Calculated properties

PBE+U predicts that WAl6Mn4O16 (I-4) has a calculated gap between filled and empty bands at the mesh's k-points, which can be wider than the band gap (0 if under 0.1 eV) of 3.14 eV.

PBE+U predicts that Fe4Ag3NaF12 (Pm) has a calculated gap between filled and empty bands at the mesh's k-points, which can be wider than the band gap (0 if under 0.1 eV) of 1.52 eV.

PBE+U predicts that Fe3AsO7 (R3m) has a calculated gap between filled and empty bands at the mesh's k-points, which can be wider than the band gap (0 if under 0.1 eV) of 2.73 eV.

GGA-PBE predicts that NiEr2As2 (P63/mmc) (remark: 4f levels left out) has a calculated gap between filled and empty bands at the mesh's k-points, which can be wider than the band gap (0 if under 0.1 eV) of 0.00 eV.

PBE+U predicts that AlCoAgF6 (P321) has a calculated gap between filled and empty bands at the mesh's k-points, which can be wider than the band gap (0 if under 0.1 eV) of 2.26 eV.

PBE+U predicts that TaMnTlO4 (P4322) has a calculated gap between filled and empty bands at the mesh's k-points, which can be wider than the band gap (0 if under 0.1 eV) of 1.79 eV.

GGA-PBE predicts that CdNi2Ba2 (C2/c) has a calculated gap between filled and empty bands at the mesh's k-points, which can be wider than the band gap (0 if under 0.1 eV) of 0.00 eV.

PBE+U predicts that V3SnLi2O8 (Cc) has a calculated gap between filled and empty bands at the mesh's k-points, which can be wider than the band gap (0 if under 0.1 eV) of 1.34 eV.

PBE+U gives Sn6Re6Gd (P6/mmm) a calculated gap between filled and empty bands at the mesh's k-points, which can be wider than the band gap (0 if under 0.1 eV) of 0.00 eV.

r²SCAN predicts that ZnCo2Cr3O8 (R-3m) has a calculated gap between filled and empty bands at the mesh's k-points, which can be wider than the band gap (0 if under 0.1 eV) of 0.00 eV.

PBE+U gives HfTlEuF7 (Cmcm) a calculated gap between filled and empty bands at the mesh's k-points, which can be wider than the band gap (0 if under 0.1 eV) of 1.43 eV.

PBE+U gives EuIr2In9 (P6/mmm) a calculated gap between filled and empty bands at the mesh's k-points, which can be wider than the band gap (0 if under 0.1 eV) of 0.00 eV.

r²SCAN gives AgCoF4 (P213) a calculated gap between filled and empty bands at the mesh's k-points, which can be wider than the band gap (0 if under 0.1 eV) of 0.52 eV.

PBE+U gives Fe2Sr2GeO7 (P21) a calculated gap between filled and empty bands at the mesh's k-points, which can be wider than the band gap (0 if under 0.1 eV) of 2.98 eV.

r²SCAN gives Ni5Cr2Li5O12 (C2) a calculated gap between filled and empty bands at the mesh's k-points, which can be wider than the band gap (0 if under 0.1 eV) of 0.00 eV.

PBE+U predicts that La2Mn2O7 (Cmc21) has a calculated gap between filled and empty bands at the mesh's k-points, which can be wider than the band gap (0 if under 0.1 eV) of 0.19 eV.

GGA-PBE gives VNd2B2 (Pnma) (remark: 4f levels left out) a calculated gap between filled and empty bands at the mesh's k-points, which can be wider than the band gap (0 if under 0.1 eV) of 0.00 eV.

GGA-PBE gives Al3GaFeNd (Pmma) (remark: 4f levels left out) a calculated gap between filled and empty bands at the mesh's k-points, which can be wider than the band gap (0 if under 0.1 eV) of 0.00 eV.

GGA-PBE predicts that Tb2V5Co6Ni6 (R-3m) (remark: 4f levels left out) has a calculated gap between filled and empty bands at the mesh's k-points, which can be wider than the band gap (0 if under 0.1 eV) of 0.00 eV.

PBE+U gives Fe2Mn2Bi2O9 (P21/c) a calculated gap between filled and empty bands at the mesh's k-points, which can be wider than the band gap (0 if under 0.1 eV) of 1.22 eV.

PBE+U gives CoSO4F (C2/c) a calculated gap between filled and empty bands at the mesh's k-points, which can be wider than the band gap (0 if under 0.1 eV) of 0.92 eV.

GGA-PBE gives Fe8Mn8Hf6Si7 (R3m) a calculated gap between filled and empty bands at the mesh's k-points, which can be wider than the band gap (0 if under 0.1 eV) of 0.00 eV.

r²SCAN predicts that Ta2V2Ca2O9 (P-3c1) has a calculated gap between filled and empty bands at the mesh's k-points, which can be wider than the band gap (0 if under 0.1 eV) of 1.87 eV.

PBE+U predicts that Na3FeTi7O17 (Cm) has a calculated gap between filled and empty bands at the mesh's k-points, which can be wider than the band gap (0 if under 0.1 eV) of 2.34 eV.